Simulation summary

## Hf₃Pb (No. 63)
HSE12s results
density of states within about 0.2 eV of the Fermi level: 0.642 states/eV per atom